DFT results

| Formula | Space group | Case | Functional | Binding energy E<sub>b</sub> (Ta<sub>W</sub>′ + V<sub>S</sub><sup>×</sup> ⇌ (Ta<sub>W</sub>-V<sub>S</sub>)′, energy cost of separating the pair) [eV] |
|---|---|---|---|---|
| tungstenite (WS<sub>2</sub>) | P6<sub>3</sub>/mmc | Ta–vacancy complex (Ta<sub>W</sub>–V<sub>S</sub>) | HSE06 | 0.07 |